- monoclinic Na<sub>2</sub>CN<sub>2</sub> (space group #12): hybrid DFT (HSE06) smallest interatomic separation 1.229 Å